Crystal & Space group & Theory & Remark & Energy of formation [eV/atom] \\
\hline
PtSc3 & Cmcm & AM05 & doubtful: it includes the strain energy of another functional's geometry & -0.64 \\
BaRu2Sb2 & I4/mmm & PBEsol & - & -0.42 \\